DFT results

amorphous In-Ga-Zn oxide (In:Ga:Zn = 3:1:1), Zn atom (bonded to 4 O; 2.20 Å from the defect) at an O vacancy holding one H (charge -1; as H on metal; the missing O was bonded to 3 In and 1 Zn; nearest metals In at 2.0 Å, Zn at 2.2 Å, In at 2.3 Å, In at 2.3 Å and Ga at 3.0 Å); HSE06 on r2SCAN geometries (remark: such values missed their lab check; a learned potential made the glass; it may ionize in a larger cell; metals trap two of the electrons, and in HSE06 such forms are almost never as stable as charge +1; includes a lasting rearrangement of the glass); QCC C_Q for Zn-67: -28.5 MHz
amorphous In-Zn oxide (In:Zn = 1:1), Zn atom (bonded to 4 O; 3.68 Å from the defect) at an O vacancy holding one H (charge +1; as H on metal; the missing O was bonded to 1 In and 2 Zn; nearest metals Zn at 1.7 Å, Zn at 1.9 Å, In at 2.2 Å, Zn at 3.3 Å and Zn at 3.5 Å); r2SCAN (remark: such values missed their lab check; a learned potential made the glass); QCC C_Q for Zn-67: 25.1 MHz; electric-field-gradient (EFG) asymmetry η: 0.76
amorphous InGaZnO_x (In/Ga/Zn molar ratio 2/1/3), Zn atom (neighbours O at 1.94, 2.01 and 2.03 Å; H at 1.55 Å; nearest metal In at 2.91 Å; 1.55 Å from the defect) at interstitial H (charge -1; as H on metal; nearest metals Zn at 1.5 Å, Zn at 1.8 Å, Zn at 1.9 Å, Zn at 2.9 Å and Zn at 3.4 Å); LAK on r2SCAN geometries (remark: such values missed their lab check; a learned potential made the glass; usually not the lowest form at this charge; includes a lasting rearrangement of the glass); QCC C_Q for Zn-67: 21.3 MHz; electric-field-gradient (EFG) asymmetry η: 0.75
amorphous Ga-Zn-O with Ga:Zn = 1:5, Zn atom (bonded to 4 O; 3.74 Å from the defect) at an O vacancy (charge +2; the missing O was bonded to 2 Ga and 1 Zn; nearest metals Zn at 2.3 Å, Ga at 2.9 Å, Ga at 2.9 Å, Zn at 3.0 Å and Zn at 3.2 Å); LAK on r2SCAN geometries (remark: such values missed their lab check; a learned potential made the glass; includes a lasting rearrangement of the glass); QCC C_Q for Zn-67: 30.7 MHz
amorphous InGaZnO_x (In/Ga/Zn molar ratio 1/3/6), Zn atom (bonded to 4 O at 1.96 to 2.04 Å), defect-free quenched configuration #6; r2SCAN (remark: such values missed their lab check; a learned potential made the glass); QCC C_Q for Zn-67: 20.0 MHz; electric-field-gradient (EFG) asymmetry η: 0.53
amorphous In-Zn-O with In:Zn = 1:5, Zn atom (bonded to 4 O; 2.37 Å from the defect) at interstitial H (charge +1; as a hydroxyl; nearest metals Zn at 2.2 Å, Zn at 2.4 Å, Zn at 2.4 Å, Zn at 2.7 Å and In at 2.7 Å); HSE06 on r2SCAN geometries (remark: such values missed their lab check; a learned potential made the glass; includes a lasting rearrangement of the glass); QCC C_Q for Zn-67: 16.6 MHz
amorphous Ga-Zn oxide (Ga:Zn = 1:2), Zn atom (bonded to 4 O at 1.93 to 2.06 Å), defect-free, quenched sample 4; r2SCAN (remark: such values missed their lab check; a learned potential made the glass; the sign means little, as η is near 1); QCC C_Q for Zn-67: -17.3 MHz; electric-field-gradient (EFG) asymmetry η: 0.97
amorphous InGaZnO_x (In/Ga/Zn molar ratio 3/2/1), Zn atom (bonded to 5 O at 1.92 to 2.37 Å), defect-free quenched configuration #8; HSE06 on r2SCAN geometries (remark: such values missed their lab check; a learned potential made the glass); QCC C_Q for Zn-67: 14.4 MHz
amorphous Ga-Zn-O with Ga:Zn = 2:1, Zn atom (bonded to 4 O; 3.01 Å from the defect) at an O vacancy holding one H (charge -1; as H on metal; the missing O was bonded to 3 Ga; nearest metals Ga at 1.5 Å, Ga at 1.7 Å, Ga at 2.1 Å, Zn at 3.6 Å and Ga at 3.6 Å); r2SCAN (remark: such values missed their lab check; a learned potential made the glass; metals trap two of the electrons); QCC C_Q for Zn-67: 17.2 MHz; electric-field-gradient (EFG) asymmetry η: 0.89
amorphous In-Zn oxide (In:Zn = 1:3), Zn atom (bonded to 4 O at 1.95 to 2.01 Å) (the higher in coupling of 2 such), defect-free, quenched sample 5; r2SCAN (remark: such values missed their lab check; a learned potential made the glass); QCC C_Q for Zn-67: 17.6 MHz; electric-field-gradient (EFG) asymmetry η: 0.60
amorphous Ga-Zn-O with Ga:Zn = 1:1, Zn atom (bonded to 4 O at 1.90 to 2.16 Å), defect-free quenched configuration #5; r2SCAN (remark: such values missed their lab check; a learned potential made the glass); QCC C_Q for Zn-67: 30.3 MHz; electric-field-gradient (EFG) asymmetry η: 0.29
amorphous In-Ga-Zn oxide (In:Ga:Zn = 1:4:1), Zn atom (neighbours O at 1.96, 1.99, 2.04 and 2.04 Å; nearest metal Ga at 2.66 Å; 2.51 Å from the defect) at interstitial H (charge +1; as a hydroxyl; nearest metals Ga at 2.3 Å, Ga at 2.4 Å, Zn at 2.5 Å, Zn at 2.6 Å and Ga at 3.1 Å); r2SCAN (remark: such values missed their lab check; a learned potential made the glass); QCC C_Q for Zn-67: -9.9 MHz; electric-field-gradient (EFG) asymmetry η: 0.61
amorphous In-Zn-O with In:Zn = 1:2, Zn atom (bonded to 4 O at 1.94 to 2.02 Å), defect-free quenched configuration #7; HSE06 on r2SCAN geometries (remark: such values missed their lab check; a learned potential made the glass); QCC C_Q for Zn-67: 24.5 MHz
amorphous In-Zn oxide (In:Zn = 2:1), Zn atom (bonded to 4 O; 3.65 Å from the defect) at an O vacancy holding one H (charge +1; as H on metal; the missing O was bonded to 3 In; nearest metals In at 1.7 Å, In at 2.0 Å, In at 3.3 Å, Zn at 3.5 Å and In at 3.6 Å); HSE06 on r2SCAN geometries (remark: such values missed their lab check; a learned potential made the glass; includes a lasting rearrangement of the glass); QCC C_Q for Zn-67: 22.0 MHz
amorphous In-Zn oxide (In:Zn = 5:1), Zn atom (bonded to 4 O and 1 H; to 4 O without the defect; 1.85 Å from the defect) at interstitial H (charge -1; as H on metal; nearest metals In at 1.8 Å, Zn at 1.9 Å, In at 2.8 Å, Zn at 2.9 Å and In at 2.9 Å); LAK on r2SCAN geometries (remark: such values missed their lab check; a learned potential made the glass; usually not the lowest form at this charge); QCC C_Q for Zn-67: -15.2 MHz
amorphous In-Ga-Zn oxide (In:Ga:Zn = 2:3:1), Zn atom (bonded to 4 O at 1.89 to 2.02 Å) (the higher in coupling of 2 such), defect-free, quenched sample 6; r2SCAN (remark: such values missed their lab check; a learned potential made the glass); QCC C_Q for Zn-67: 21.1 MHz; electric-field-gradient (EFG) asymmetry η: 0.80
amorphous In-Ga-Zn oxide (In:Ga:Zn = 5:1:6), Zn atom (neighbours O at 1.90, 1.96, 1.98 and 1.98 Å; nearest metal In at 3.06 Å; 2.43 Å from the defect) at interstitial H (charge +1; as a hydroxyl; nearest metals Zn at 2.4 Å, Zn at 2.4 Å, In at 2.6 Å, Ga at 2.7 Å and In at 2.9 Å); HSE06 on r2SCAN geometries (remark: such values missed their lab check; a learned potential made the glass); QCC C_Q for Zn-67: 10.7 MHz; electric-field-gradient (EFG) asymmetry η: 0.45
amorphous InGaZnO₄, Zn atom (bonded to 4 O; 3.63 Å from the defect) at an O vacancy with one H 4.0 Å away (charge -1; as H on metal; the missing O was bonded to 1 In, 1 Ga and 1 Zn; the metals nearest to the vacant site are Ga at 1.4 Å, In at 1.7 Å, Zn at 2.2 Å, Zn at 3.3 Å and In at 3.5 Å); HSE06 on r2SCAN geometries (remark: such values missed their lab check; a learned potential made the glass; metals trap two of the electrons, and in HSE06 such forms are almost never as stable as charge +1); QCC C_Q for Zn-67: -23.7 MHz